Computed values

Q: What does DFT-r2SCAN give for Na2UTeO7 (Ama2) (remark: without LO-TO splitting)?
A: The highest optical phonon frequency at Γ is 805 cm⁻¹.

Q: What does DFT-r2SCAN give for CaAgScF6 (P42nm) (remark: without LO-TO splitting)?
A: The highest optical phonon frequency at Γ is 560 cm⁻¹.

Task: estimate the r2SCAN+U result for gillespite-type SrCrSi4O10 (remark: without LO-TO splitting).
Answer: highest optical phonon frequency at Γ 1282 cm⁻¹

Task: estimate the DFT-r2SCAN result for Ba3Gd4O9 (R3) (remark: without LO-TO splitting).
Answer: highest optical phonon frequency at Γ 644 cm⁻¹

Task: estimate the DFT-r2SCAN result for huntite-type HoAl3(BO3)4 (remark: without LO-TO splitting).
Answer: highest optical phonon frequency at Γ 1349 cm⁻¹

Q: What does DFT-r2SCAN give for Sr(OH)Cl (P63mc) (remark: without LO-TO splitting)?
A: The highest optical phonon frequency at Γ is 3769 cm⁻¹.

Task: estimate the DFT-r2SCAN result for Ca2Bi2O5 (P21/c) (remark: has imaginary modes; without LO-TO splitting).
Answer: highest optical phonon frequency at Γ 609 cm⁻¹

Q: What does r2SCAN+U give for Cu2CoO3 (Pmmn) (remark: without LO-TO splitting)?
A: The highest optical phonon frequency at Γ is 568 cm⁻¹.